{"compound": "Nb3Ba2TlO10", "space_group": "No. 123", "method": "HSE06", "calculated VBM–CBM gap [eV]": 2.82}